Calculated properties

| Crystal | Case | Theory | Remark | Maxwellian electron-impact ionization rate coefficient at T_e = 2 eV [m³/s] | Maxwellian electron-impact ionization rate coefficient at T_e = 3 eV [m³/s] | Maxwellian electron-impact ionization rate coefficient at T_e = 5 eV [m³/s] | Maxwellian electron-impact ionization rate coefficient at T_e = 10 eV [m³/s] |
|---|---|---|---|---|---|---|---|
| gaseous AlMe2(CH2Ph) | name: (benzyl)dimethylaluminium | binary-encounter-Bethe (BEB) theory on Hartree-Fock orbitals with an ωB97M-V threshold | not checked against measurements | 8.9e-16 | 6e-15 | 3.5e-14 | 1.7e-13 |